DFT results

HSE06 hybrid DFT run on magnesiochromite (magnesium chromite) (remark: not the ground state) finished: maximum atom-resolved spin moment = 2.478 Bohr magnetons; vs observed: ordered moment 2.63 μB (for Cr, 4.2 K)
r2SCAN meta-GGA run on VTaO4 in No. 36 (remark: not the ground state) finished: maximum atom-resolved spin moment = 1.570 Bohr magnetons
DFT (PBE) run on Co4Cr4Ge7 in I4/mmm finished: maximum atom-resolved spin moment = 2.620 Bohr magnetons
DFT (PBE) run on HfNbV2O8 in No. 12, +2.4% isotropic strain within the (100) plane finished: maximum atom-resolved spin moment = 1.447 Bohr magnetons, average of the two in-plane principal stresses (tension taken as positive) = 6.941 GPa